DFT results

According to optB86b-vdW, GeSb2S4 (R-3m) (+1% equibiaxial strain in (0001), other strain components zero) has a theoretical band gap of 0.00 eV.

According to r2SCAN, SnTeO4 (Cmmm) (at 15 GPa) has a theoretical band gap of 0.66 eV.

According to PBEsol, Hf4Si3Ge (P2/m) has a theoretical band gap of 0.00 eV.

According to PBE, cubic Rb2SnI6 (+2.4% equibiaxial strain in (001), other strain components zero) has a theoretical band gap of 0.25 eV.

According to LAK, Ca2AuN (Fm-3m) (at 2.5 GPa) has a theoretical band gap of 0.58 eV.

According to GFN1-xTB (tight binding), ordered Sn0.125Si0.375Ge0.5 (Amm2) ((010) in-plane biaxial strain of -2.4%) has a theoretical band gap of 0.00 eV.

At the PBEsol level, In7N2P3As2 (Cm) shows a theoretical band gap of 0.00 eV.

According to HSE06@PBE, wurtzite CdSe (+3% axial strain in the [0001] direction) has a theoretical band gap of 1.33 eV. Measurements on unstrained CdSe (hexagonal, P63mc) find a band gap of 1.74 eV.